DFT results

BBaPd4 (space group Pnma, orthorhombic) by DFT (LDA) -> calculated band gap E_g 0.00 eV
BaIn2Ir4Sn4 (space group I-42m), (001) surface, 9.6 Å film by DFT-HSE06 -> calculated band gap E_g 0.00 eV